First-principles data

Compound & Space group & Theory & Result \\
\hline
MnZn6Ga6 & #12 & TPSS & DOS within ~0.4 eV of E_F 0.415 states/eV per atom; spin polarisation near the Fermi level -24.31 %; largest on-site spin moment 2.763 μB \\
Ag2CuAu9 & C2/m & r2SCAN & DOS within ~0.4 eV of E_F 0.254 states/eV per atom \\